Simulation summary

formula & symmetry & theory & result \\
\hline
RbEr(SeO3)Cl2 & P21/c & r²SCAN & electron occupation of the 3p subshell per chlorine atom 5.6; centre of gravity of the occupied Cl 3p states with respect to the top of the valence band -0.61 eV; electron occupation of the 2p subshell per oxygen atom 4.9; centre of gravity of the occupied O 2p states with respect to the top of the valence band -2.44 eV \\
orthorhombic La₂Ag₂Au₃ & Cmcm & r²SCAN & spectral width of the indefinite-permittivity range 0.00 eV; average interband dielectric loss factor ε″ over the 800–2500 nm band 42 \\